Simulation summary

* C40 VSi2: rSCAN N(E) within ~0.2 eV of E_F 0.545 states/eV per atom
* BaRh2Sn in #166, uniaxially strained by -0.75% along [0001]: HSE12s N(E) within ~0.2 eV of E_F 0.332 states/eV per atom, average Fermi velocity 6.629 10⁵ m/s, elastic strain energy 0.232 meV atom⁻¹, σ (uniaxial, tension positive) -0.581 GPa
* Pd2PtCu in #123, lattice parameters set to Pd2PtAu values: DFT (PBEsol) N(E) within ~0.2 eV of E_F 1.631 states/eV per atom, average Fermi velocity 2.425 10⁵ m/s
* Sc3Ni2Zn in P4/mmm, +1.2% biaxial strain in the (100) plane: DFT (PBEsol) N(E) within ~0.2 eV of E_F 0.688 states/eV per atom, elastic strain energy 2.482 meV atom⁻¹, average in-plane stress (tensile positive) 1.884 GPa
* AuGaSn in #216: r2SCAN meta-GGA N(E) within ~0.2 eV of E_F 0.312 states/eV per atom, average Fermi velocity 11.22 10⁵ m/s, free-carrier plasma energy averaged over all directions 6.988 eV, direction-averaged resistivity scaling figure of merit (ρ_0λ) 12.14 10⁻¹⁶ Ω m²
* Ni3C in #167, +1.2% (0001) biaxial strain: DFT (PBEsol) N(E) within ~0.2 eV of E_F 0.649 states/eV per atom, elastic strain energy 2.441 meV atom⁻¹, average in-plane stress (tensile positive) 3.425 GPa
* Ge3C in #156, -2.4% (10-10) biaxial strain: DFT (PBEsol) N(E) within ~0.2 eV of E_F 0.218 states/eV per atom, average Fermi velocity 4.443 10⁵ m/s, free-carrier plasma energy averaged over all directions 3.265 eV, elastic strain energy 12.46 meV atom⁻¹, average in-plane stress (tensile positive) -4.969 GPa
* HfV3N2 in #38: AM05 N(E) within ~0.2 eV of E_F 0.863 states/eV per atom